skutterudite nickel triphosphide
functional: DFT (r2SCAN)
reflectance (450 nm): 51 %
reflectance (550 nm): 52 %
reflectance (633 nm): 45 %
reflectance (650 nm): 44 %

Ag1 Cr1 F6 (space group P-1)
functional: r²SCAN+U
field gradient Vzz (Ag): -18.4 ×10²¹ V/m²
field gradient's asymmetry (Ag): 0.35
field gradient Vzz (Cr): -7.80 ×10²¹ V/m²
field gradient's asymmetry (Cr): 0.85
quadrupole coupling size (Cr): 28.3 MHz
highest NQR line (Cr): 15.7 MHz

Ir1 Na1 O8 S2 (space group C2/m)
functional: DFT (r2SCAN)
electrons per atom (filled shells, Ir 5d): 7.1
band centre from the valence band top (filled shells, Ir 5d): -2.15 eV
electrons per atom (filled shells, S 3p): 1.2
band centre from the valence band top (filled shells, S 3p): -8.12 eV
electrons per atom (filled shells, O 2p): 4.9
band centre from the valence band top (filled shells, O 2p): -4.99 eV

LiPd(IO3)4 (space group P-1)
functional: r²SCAN+rVV10
hole density of states mass: 12 m_e
effective density of valence states at 300 K: 1.1e+21 per cm³
distance to the next valence band of its spin: 0.63 eV

Sc6Sn2B (space group Fm-3m)
functional: DFT (r2SCAN)
permittivity at 633 nm (ε1): 6.6
permittivity at 633 nm (ε2): 19

Au3 Pd2 Sc3 (space group P-62m)
functional: DFT (r2SCAN)
quadrupole coupling size (Pd): 214 MHz
highest NQR line (Pd): 64.2 MHz

TiNi6Sn (space group P4/mmm)
functional: DFT (r2SCAN)
resistivity times mean free path along worst axis: 30.8 ×10⁻¹⁶ Ω m²

K2MgNpSe4 (space group P2/m)
functional: r²SCAN+rVV10
sizes of spin moments (with spin-orbit coupling, Np): 2.89 μB

Ca1 O5 P1 Ti1 (space group C2/c)
functional: r²SCAN+U
electron mass (along c): 0.72 m_e
electron mass (normal to the bc plane): 12 m_e

Cs1 K4 O12 Pu3 (space group C2/m)
functional: r²SCAN+U
electrons per atom (filled shells, Pu 5f): 4.8
band centre from the valence band top (filled shells, Pu 5f): -2.28 eV
electrons per atom (filled shells, O 2p): 4.6
band centre from the valence band top (filled shells, O 2p): -2.64 eV

Be2 F8 In1 Rb1 (space group C2/m)
functional: DFT (r2SCAN)
distance to the next valence band: 0.00 eV

B2 Bi1 O6 Sc1 (space group R-3)
functional: r²SCAN shifted to the HSE06 gap + spin-orbit coupling
refractive index at 589 nm (across c): 2.10
refractive index at 589 nm (along c): 2.02